DFT results

monoclinic Ti4PbSiN2 (P2/m) | r2SCAN+rVV10 (remark: doubtful: the cells may differ in a second way, such as a distortion that only some of them made, so their differences needn't come from the stated change) | mean density of states in a window of roughly ±0.4 eV centred on EF 0.534 states/eV per atom | ΔH_mix relative to Ti2PbN (R-3m) and Ti2SiN (R-3m) 42.88 meV per atom
AgCd2InSe4 (I-42m), Pb substituting for In, 1 in 4 | DFT-HSE06 | theoretical width of the largest electronic gap close to EF 0.420 eV | theoretical ε(lowest unoccupied) − ε(highest occupied) 0.000 eV
Ra2ScPtO6 (Fm-3m) | HSE12s (remark: doubtful: the cells may be in different spin or electronic states, so their differences needn't come from the stated change) | mean density of states in a window of roughly ±0.4 eV centred on EF 0.545 states/eV per atom
theta-TaN (P-6m2) | TPSS | mean density of states in a window of roughly ±0.4 eV centred on EF 0.051 states/eV per atom